Computed values

r²SCAN predicts that Y2PtAl3 (P63/mmc) has a Pt–Al nearest-neighbor distance of 2.70 Å and an Y–Al nearest-neighbor distance of 3.17 Å. r²SCAN gives orthorhombic Rh5NbTi2 (Pbam, No. 55) a V_zz(Ti) of -1.08 ×10²¹ V/m², an electric field gradient asymmetry η at the titanium nucleus of 0.64, a magnitude of the Ti quadrupole coupling constant of 6.45 MHz, a highest Ti NQR frequency of 1.32 MHz, a V_zz(Nb) of 4.16 ×10²¹ V/m² and an electric field gradient asymmetry η at the niobium nucleus of 0.33. r2SCAN+U+rVV10 gives AgCrI4 (C2/m) a net magnetic moment μ of 0.50 μB/atom. r²SCAN predicts that Mn2CuSn2 (Pmma) has a ΔH_f of 0.00 eV per atom. r²SCAN predicts that orthorhombic Al11Ni6La5 (Cmmm, No. 65) has a mean Bader basin volume V_Bader of La of 21.8 Å^3, a mean Bader basin volume V_Bader of Ni of 21.9 Å^3 and a mean Bader basin volume V_Bader of Al of 15.4 Å^3. r²SCAN gives tetragonal GaRhNiNb (I-4m2, No. 119) a mean ε2 over 800–2500 nm (interband only, no Drude term) of 36. r²SCAN gives BaAl2GeO6 (C2/c) a V_zz(Ba) of 10.0 ×10²¹ V/m², an electric field gradient asymmetry η at the barium nucleus of 0.58, a magnitude of the Ba quadrupole coupling constant of 57.1 MHz, a highest Ba NQR frequency of 30.1 MHz, a V_zz(Al) of 1.89 ×10²¹ V/m² and an electric field gradient asymmetry η at the aluminum nucleus of 0.82. r²SCAN gives the 193Ir Mössbauer spectrum of AgGeIrO6 (C2/c) an Ir Mössbauer shift δ (w.r.t. Ir metal) of 0.83 mm/s. r²SCAN predicts that tetragonal Pd4MoTi5 (P4/mmm, No. 123) has a density of states at the Fermi level of 0.92 per eV per atom. r²SCAN gives La2HfO5 (Cmcm) a Hf–O nearest-neighbor distance of 2.03 Å and a La–O nearest-neighbor distance of 2.33 Å. r²SCAN predicts that NaPd2Ge2 (I4/mmm) has an imaginary part of the dielectric constant due to interband transitions at 0.5 eV of 59, an imaginary part of the dielectric constant due to interband transitions at 0.75 eV of 35, an imaginary part of the dielectric constant due to interband transitions at 1 eV of 21, an imaginary part of the dielectric constant due to interband transitions at 1.25 eV of 22, an imaginary part of the dielectric constant due to interband transitions at 1.5 eV of 15 and an imaginary part of the dielectric constant due to interband transitions at 2 eV of 10. r²SCAN gives tetragonal Ga8Au (I4/mmm, No. 139) a R at λ = 450 nm of 90 %, a R at λ = 550 nm of 90 %, a R at λ = 633 nm of 89 % and a R at λ = 650 nm of 89 %.